compound & space group & system & theory & mass-weighted lattice relaxation ΔQ between the 0 and -1 charge states [amu^½ Å] & largest atom displacement on changing charge state, 0/-1 [Å] \\
\hline
3C-CSi & F$\bar{4}$3m & Mg replacing Si, net spin 2 μB at charge 0 and 1 μB at charge -1 & DD-r2SCAN & 0.78 & 0.08 \\